Computed values

SiO2(101) (α-cristobalite, single SiOH: 4.9 nm⁻²), Mg atom (bonded to 4 N, and to O of the surface) of intact adsorbed bis(N,N'-diisopropylacetamidinato)magnesium, coverage 0.61 per nm² by PBEsol ΔSCF on r2SCAN+rVV10 geometries (remark: not checked against measurements; at best metastable, as a reacted form is lower) => core-level Mg 2p3/2 binding-energy shift (relative to Mg bonded to 4 N in gaseous Mg(iPr-amd)2) 0.81 eV
clean MgO(100), surface Mg atom (bonded to 5 O, and to F of the adsorbate; 0.2 Å above the adsorbate-free surface's top heavy atom; one of 2 alike) beside reacted NF3 (split into FN (on Mg and O) and 2 × F (on Mg)), coverage 0.71 per nm² by HSE06 ΔSCF on r2SCAN+rVV10 geometries (remark: its lab check passed, but had no case like this; other products may be lower) => Mg 2p3/2 core-level shift with respect to the substrate line 0.62 eV